Computed values

[HSE06 hybrid DFT] barium yttrium copper selenide (BaYCuSe3) (Cmcm), Cu 2p3/2 photoelectron line: EB measured from E_VBM = 929.70 eV
[r2SCAN meta-GGA] calcium magnesium arsenide (CaMg5As4) (P-3m1): centroid of the Ca-projected phonon DOS = 162 cm-1, centroid of the Mg-projected phonon DOS = 227 cm-1, centroid of the As-projected phonon DOS = 146 cm-1